Simulation summary

1. bare (001) surface of monoclinic HfO₂, surface Hf atom (bonded to 5 O, and to As of the adsorbate; 0.9 Å below the adsorbate-free surface's top heavy atom) beside intact adsorbed AsH3, coverage 0.95 per nm²: r2SCAN ΔSCF on r2SCAN+rVV10 geometries (remark: its lab check passed, but had no case like this; the surface is metastable, as it has a lower form; its calibration, in a metal, may not carry over; less sure for a transition metal in a compound) Hf 4f7/2 core-level binding energy (CLBE, from the surface's pre-adsorption vacuum level, aligned to one measured peak) 22.08 eV